Computed values

monoclinic WGeSn (space group #12), (100)-oriented surface, film 17.3 angstroms in thickness by PET-OMAD-S (machine-learned potential) => specific surface energy 1.13 J m⁻²